Computed values

Within r2SCAN+rVV10//rev-vdW-DF2, the elementary step CO$_{2}$* + * → CO* + O* on NbSi$_{2}$(10$\bar{1}$2) with Si termination (remark: not checked against measurements; the surface itself rearranges) is found to have a reaction energy E$_{rxn}$, non-interacting separate adsorbates of -1.54 eV.

The reaction Cl* + H* → HCl(g) (recombinative desorption) at neighbouring atoms of two dimers in one row (Si-Cl and Ge-H) on otherwise clean Si0.75Ge0.25(001)-2×1, strained to the lattice of Si (−1.0%) (2.36 nm² cell) was studied in rev-vdW-DF2//r2SCAN+rVV10 (remark: not checked against measurements; one random arrangement of the alloy), where its ΔE to the non-interacting products (reaction energy) equals 1.88 eV.

The reaction [C5H14NSi]* + CoCp(CO)2 → C5H5* + [C5H14NSi]Co(CO)2* (CoCp(CO)2 = dicarbonyl(cyclopentadienyl)cobalt) at a full inhibitor layer of (dimethylamino)trimethylsilane (bound by SiMe3(NMe2) → SiC5H14N* + ½ H2; 1.9 per nm²) on Ru (0001), bare (lateral cell area: 1.57 nm²) was studied in r2SCAN+rVV10 (remark: not checked against measurements), where its reaction energy with the products still adsorbed, referenced to the separated reactants equals 0.10 eV.

Within RPBE//rev-vdW-DF2, the reaction HCl* → Cl* + H* on Si-terminated CoSi2(111) (remark: not checked against measurements) is found to have a reaction energy E$_{rxn}$, non-interacting separate adsorbates of -0.81 eV.

Within optB88-vdW//rev-vdW-DF2, the reaction Ni(iPr-dad)2* → Ni(CH3CH(CH3)NCHCHNC(CH3)CH3)(iPr-dad)* + H* on Ni/Si-terminated NiSi(111) (iPr-dad: 1,4-diisopropyl-1,4-diazabutadiene) (remark: this method puts whole depositions too far uphill) is found to have a reaction energy E$_{rxn}$, non-interacting separate adsorbates of -2.48 eV.

dissociation of adsorbed MoO$_{2}$I$_{2}$ into MoOI$_{2}$* and O* on Si-terminated t-MoSi$_{2}$(112) (tetragonal) was studied in rev-vdW-DF2 (remark: this method puts whole depositions too far uphill; the surface itself rearranges), where its reaction energy E$_{rxn}$, non-interacting separate adsorbates equals -0.68 eV.

Within rev-vdW-DF2//r2SCAN+rVV10, the reaction HfCp(NMe2)3 → C11H22HfN3* + H* (by C-H scission; HfCp(NMe2)3 = (cyclopentadienyl)tris(dimethylamido)hafnium) at a full inhibitor layer of 1-hexyne (bound by BuCCH → C6H9* + ½ H2; 5.4 per nm²), less one molecule per cell, on bare W(110) (1.48 nm² cell) (remark: not checked against measurements; a product has no bond to the surface, and might desorb) is found to have a reaction energy with the products still adsorbed, referenced to the separated reactants of 0.42 eV.

the surface reaction SiH$_{2}$N(C(CH$_{3}$)(NCH$_{3}$))(CH$_{3}$)(ads) → Me-amd(ads) + SiH$_{2}$(ads) on Ir(111) (Me-amd: N,N'-dimethylacetamidinate) was studied in RPBE//rev-vdW-DF2 (remark: not checked against measurements), where its reaction energy E$_{rxn}$, non-interacting separate adsorbates equals -0.66 eV.

the reaction SiHI* → SiH* + I* on Si-terminated TaSi2(10-12) was studied in r2SCAN+rVV10//rev-vdW-DF2 (remark: not checked against measurements; the surface itself rearranges), where its reaction energy E$_{rxn}$, non-interacting separate adsorbates equals -0.65 eV.

Within optB88-vdW//r2SCAN+rVV10, the reaction O-H* + Ru(dmpd)2 → O-Ru(dmpd)* + Hdmpd (Ru(dmpd)2 = bis(2,4-dimethylpentadienyl)ruthenium) at a full inhibitor layer of bis(dimethylamino)dimethylsilane (bound by SiMe2(NMe2)2 + H* → SiC4H12N* + C2H7N; 0.7 per nm²) on methylated amorphous SiO$_{2}$ with 2.8 × 10¹⁴ Si-CH$_{3}$/cm² and 1.4 × 10¹⁴ OH/cm² (SiOCH model) (lateral cell area: 1.45 nm²) (remark: not checked against measurements; one patch of a glass that a learned potential made; the slab may have a lower form) is found to have a reaction energy with the products still adsorbed, referenced to the separated reactants of 1.47 eV and a ΔE, separated reactants → separated products of 1.28 eV.

The reaction N-H* + Hf(MeCp)2Me(OMe) → N-Hf(MeCp)2Me* + MeOH (Hf(MeCp)2Me(OMe) = methoxo(methyl)bis(methylcyclopentadienyl)hafnium) at a full inhibitor layer of acetylacetone (enol) (bound by Hacac + NH2* → C5H7O2* + NH3; 3.4 per nm²), less one molecule per cell, on amorphous Si$_{3}$N$_{4}$ surface with 4.3 NH$_{2}$ nm⁻² and 4.3 NH nm⁻² (lateral cell area: 1.16 nm²) was studied in optB88-vdW//r2SCAN+rVV10 (remark: not checked against measurements; a spectator ligand has slipped on or left its metal; its edge-sharing tetrahedra may be unusually reactive; one patch of a glass that a learned potential made; the slab has a lower form), where its reaction energy with the products still adsorbed, referenced to the separated reactants equals 1.97 eV.

the reaction MoCp(CO)2(NO)* → Mo(CO)2(NO)* + (Cp)* on Mo(321) was studied in RPBE//rev-vdW-DF2 (remark: this method puts whole depositions too far uphill), where its reaction energy E$_{rxn}$, non-interacting separate adsorbates equals -0.84 eV.

Within optB88-vdW//rev-vdW-DF2, the reaction Ni(Cp)* + O* → Ni* + cyclo[CH(O)CHCHCHCH]* on Ni(111) (remark: this method puts whole depositions too far uphill) is found to have a reaction energy E$_{rxn}$, non-interacting separate adsorbates of 1.27 eV.

Within ωB97M-V//r2SCAN+rVV10, the reaction SiH2Cl* + H* → SiH2* + HCl(g) (elimination from an adsorbed fragment; the group's Cl leaves with the other site's H, and its Si atom bonds to that site) at two neighbouring atoms of a step's edge (C-SiH2Cl and C-H) on 4H-SiC(0001) with bilayer-height steps and H termination away from the reaction site (2.62 nm² slab cell) (remark: not checked against measurements; the reference surface relaxed to a lower form) is found to have a ΔE to the non-interacting products (reaction energy) of 3.38 eV, an energy of reaction to the adsorbed products (desorption not included) of 3.16 eV and a desorption energy of the gaseous product of 0.23 eV.

the reaction step ScBr$_{3}$* + Al(N(CH$_{3}$)$_{2}$)3* → ScBr$_{2}$* + Al(N(CH$_{3}$)$_{2}$)3Br* on Al$_{3}$Sc(111) with both Al and Sc in the terminating layer was studied in rev-vdW-DF2 (remark: this method puts whole depositions too far uphill), where its reaction energy E$_{rxn}$, non-interacting separate adsorbates equals 0.79 eV.

Within r2SCAN+rVV10//rev-vdW-DF2, the reaction cyclo[CH(SiCl3)CHCHCHCH]* → (Cp)* + SiCl3* on Ru/Si-terminated CsCl-type RuSi(110) (remark: not checked against measurements) is found to have a reaction energy E$_{rxn}$, non-interacting separate adsorbates of -0.79 eV.